Simulation summary

trigonal Ag1 As2 La1 Zn1 (P3m1), (11-20)-oriented surface, t_film = 6.4 Å by HSE06@PBE => electron affinity 3.1 eV
zinc-blende SiGe (F-43m), (110)-oriented surface, d_slab = 3.9 Å, hydrogen termination by LDA => electron affinity 2.8 eV